Simulation summary

We ran vdW-DF-cx on Sr4Cd2Bi3Sb (space group Cm) (remark: doubtful: it includes the strain energy of another functional's geometry) and found that its mixing enthalpy with respect to Cmc21 Sr2CdSb2 and Cmc21 Sr2CdBi2 is -0.457 meV/atom.